Crystal	Symmetry	Method	Lowest optical phonon frequency at Γ (imaginary shown as negative) [cm^-1]
CaGa3Al	I4mm, no. 107	PET-OMat-S (machine-learned potential)	34.09
BaScTe3	C2/m, no. 12	DFT-PBEsol	34.77